Simulation summary

With GGA-PBEsol, we obtain for the neutral H interstitial in OTi12Zr6 [R-3m] (supercell of 38 atoms) a N(E) within ~0.4 eV of EF of 1.179 states/eV per atom.
With GGA-PBEsol, we obtain for a neutral Pd vacancy in RhPd2Cu5 [I4/mmm] (32-atom cell) a N(E) within ~0.4 eV of EF of 0.928 states/eV per atom.
With GGA-PBEsol, we obtain for CrMnTiV [F-43m] a N(E) within ~0.4 eV of EF of 1.163 states/eV per atom.
With r²SCAN+SOC, we obtain for a neutral Ta monovacancy (next to 5 Ge, 8 Ta and 2 V) in Ge6Ta9V [Amm2] (supercell of 32 atoms) a N(E) within ~0.4 eV of EF of 0.499 states/eV per atom.
Calculations on a Hg atom occupying an In lattice site (2-fold site) in In3Ir [P4_2/mnm] (1 out of 24) with r²SCAN yield a N(E) within ~0.4 eV of EF of 0.307 states/eV per atom.
Calculations on CPdTa2 [R-3m] with HISS yield a N(E) within ~0.4 eV of EF of 0.443 states/eV per atom.
With TM, we obtain for a neutral Te monovacancy (site 2 of 6) in MoSeTe3Ti [P3m1] (supercell of 36 atoms) (remark: doubtful: the cell, or its vacuum, may be too small for this result) a N(E) within ~0.4 eV of EF of 0.349 states/eV per atom.
With HISS, we obtain for Au4Cu3InSn4 [C2/m] a N(E) within ~0.4 eV of EF of 0.281 states/eV per atom.
Calculations on Ag9GaZn2 [P4/mmm] with HSE yield a N(E) within ~0.4 eV of EF of 0.259 states/eV per atom.
With OFR2, we obtain for a Zn atom occupying a Fe lattice site (site 2 of 5) in CoFe5 [P-3m1] (x_Zn = 10%) (remark: doubtful: the cells may be in different spin or electronic states, so their differences needn't come from the stated change) a N(E) within ~0.4 eV of EF of 1.105 states/eV per atom.
Calculations on the neutral O interstitial in Mo6Ta5W [Immm] (supercell of 24 atoms) with GAM yield a N(E) within ~0.4 eV of EF of 0.552 states/eV per atom.
With HISS, we obtain for a Sc atom occupying a Ta lattice site (next to 6 Nb and 2 Ta) in ordered Ta0.1875Nb0.8125 [Amm2] (1 out of 6) a N(E) within ~0.4 eV of EF of 1.109 states/eV per atom.
With r²SCAN, we obtain for a Bi atom occupying a Te lattice site in AgF6Te [P-31c] (1 out of 4) a N(E) within ~0.4 eV of EF of 0.196 states/eV per atom.
Calculations on an As atom occupying a Si lattice site (6-fold site) in Ir6ScSi4 [P-6m2] (1 out of 12) with r²SCAN yield a N(E) within ~0.4 eV of EF of 0.323 states/eV per atom.
Calculations on an As atom occupying a Ru lattice site in CsCl-type ruthenium monoaluminide (x_As = 3.7%) with BEEF-vdW yield a N(E) within ~0.4 eV of EF of 0.762 states/eV per atom.
Calculations on a Sc atom occupying a Ta lattice site in Mo2TaTi [P4/mmm] (1 out of 8) with HSE yield a N(E) within ~0.4 eV of EF of 1.080 states/eV per atom.